First-principles data

| Crystal | System | Theory | Remark | Si 2p BE (vs. EF, calibrated to one measured line) [eV] |
|---|---|---|---|---|
| amorphous SiO2 between Ru(0001) electrodes with 1.1 more O per nm² | Si atom (bonded to 3 O at 1.63 to 1.68 Å and 1 N at 1.65 Å; bonded to the added N; 4.6 Å into the amorphous SiO2 from the electrode's outer plane) at N on O's site (4.4 Å into the amorphous SiO2 from the electrode's outer plane) in a stack | PBEsol ΔSCF on r2SCAN geometries | atoms' shifts narrowly missed their lab check; one small model of the interface; the oxide's binding energies are probably too high | 100.78 |